| compound | symmetry | case | theory | cubic forces at classical thermal displacements percent of harmonic | four phonon percent of heat carrying phonons scattering | tunnelling percent of conductivity |
|---|---|---|---|---|---|---|
| hexagonal FeInO₃ | P6₃/mmc | evaluated at temperature T = 600 K | r²SCAN+U | 22 | 7 | 5 |
| hafnium disulphide (HfS₂) | Fd-3m | evaluated at temperature T = 600 K | r2SCAN meta-GGA | 24 | 10 | 12 |
| η-TiNi₃ | P6₃/mmc | evaluated at temperature T = 600 K | r2SCAN meta-GGA | 20 | 16 | 9 |
| NaNbS₂ (sodium niobium sulfide) | P6₃/mmc | evaluated at temperature T = 600 K | r2SCAN meta-GGA | 21 | 13 | 2 |
| Sr₂CuO₂Br | R-3m | evaluated at temperature T = 300 K | r2SCAN meta-GGA | 21 | 16 | 2 |
| aluminum monoselenide (AlSe) | C2/m | evaluated at temperature T = 600 K | r²SCAN+rVV10 | 24 | 14 | 4 |
| strontium hydride chloride (SrHCl) | P4/nmm | evaluated at temperature T = 300 K | r2SCAN meta-GGA | 19 | 17 | 3 |
| Ca₂ZrO₄ (calcium zirconium oxide) | Pbam | evaluated at temperature T = 300 K | r2SCAN meta-GGA | 16 | 6 | 5 |
| MgFeScO₄ (magnesium iron scandium oxide) | Imma | evaluated at temperature T = 600 K | r²SCAN+U | 23 | 7 | 6 |
| Ba2TiSe4 | P21/m | at 600 K | r²SCAN+rVV10 | 26 | 21 | 33 |
| HgGa₄P₄Se | R3m | evaluated at temperature T = 300 K | r2SCAN meta-GGA | 16 | 18 | 3 |
| La₂W₂O₉ (lanthanum tungsten oxide) | P-1 | evaluated at temperature T = 600 K | r2SCAN meta-GGA | 20 | 17 | 52 |